DFT results

Compound; Space group; Theory; Mean electron mass [electron masses]
C34H16; P21/c; SCAN+rVV10; 1.40